Computed values

r2SCAN meta-GGA predicts that Rh2Pd2Pt3 (C2/m) has a C44 of 123 GPa, a C55 of 76.9 GPa, a C66 of 119 GPa, a C15 of -18.1 GPa, a C25 of -2.7 GPa and a C35 of 24.0 GPa.
r2SCAN meta-GGA predicts that MgZr3Al (Cmcm) has a C44 of 5.2 GPa, a C55 of 63.5 GPa and a C66 of 58.8 GPa.
r2SCAN meta-GGA predicts that Sr2Pd3Ge2 (C2/m) has a C46 of -0.9 GPa.
r²SCAN+rVV10 predicts that C6H16CoN10O8 (P-1) has a C24 of -1.8 GPa, a C25 of -6.7 GPa, a C26 of -5.7 GPa, a C34 of -10.3 GPa, a C35 of -10.8 GPa and a C36 of -5.1 GPa.